Simulation summary

hybrid DFT (HSE06) gives InGaAs2 in Pmn21 a calculated bandgap energy of 0.73 eV. As measured, Ga0.5In0.5As (alloy, F-43m) has a band gap of 0.72 eV (polycrystal, 300 K, direct, n = 5e16 to 2.5e18 cm-3, photoconductivity).
DFT (r2SCAN) gives RhRu5 in Pmm2, #25 a V/N of 13.5 A^3/atom.